Computed values

| compound | symmetry | case | theory | remark | result |
|---|---|---|---|---|---|
| 4H-SiC | P63mc | O on C's site, 4H polytype, charge +2, C3v symmetry, atom: the defect's O, with 4 Si as neighbours | PBEsol at r²SCAN's lattice | - | single-atom (Einstein) wavenumber (stiffest axis, with all other atoms held) 378 cm-1 |
| beta-N4Si3 | - | N_{Si}, charge -3, C1 symmetry, atom: the defect's N, with 2 N and 1 Si as neighbours | r2SCAN meta-GGA | further local modes may be missing | single-atom (Einstein) wavenumber (stiffest axis, with all other atoms held) 651 cm-1; single-atom (Einstein) wavenumber (middle axis, with all other atoms held) 575 cm-1; single-atom (Einstein) wavenumber (softest axis, with all other atoms held) 395 cm-1 |
| monoclinic HfO2 | P2_1/c, monoclinic | (N_{i}–Si_{Hf}) defect complex, charge -1, at a 4-fold site of O, C1 symmetry, atom: the defect's Si, with 3 O and 1 N as neighbours | r2SCAN meta-GGA | - | single-atom (Einstein) wavenumber (stiffest axis, with all other atoms held) 639 cm-1; single-atom (Einstein) wavenumber (middle axis, with all other atoms held) 613 cm-1; single-atom (Einstein) wavenumber (softest axis, with all other atoms held) 504 cm-1 |
| diamond cubic Si | Fd-3m, cubic | (H_{i}–C_{i}) defect complex, charge +1, Cs symmetry, atom: the defect's C, with 1 H and 3 Si as neighbours | r2SCAN meta-GGA | - | single-atom (Einstein) wavenumber (stiffest axis, with all other atoms held) 908 cm-1; single-atom (Einstein) wavenumber (middle axis, with all other atoms held) 729 cm-1; single-atom (Einstein) wavenumber (softest axis, with all other atoms held) 692 cm-1 |
| alpha-quartz SiO2 | P3221 | B on Si's site next to C on O's site, charge +1, C1 symmetry, atom: the defect's B, with 2 O and 1 C as neighbours | r2SCAN meta-GGA | - | single-atom (Einstein) wavenumber (stiffest axis, with all other atoms held) 1215 cm-1; single-atom (Einstein) wavenumber (middle axis, with all other atoms held) 1033 cm-1; single-atom (Einstein) wavenumber (softest axis, with all other atoms held) 610 cm-1 |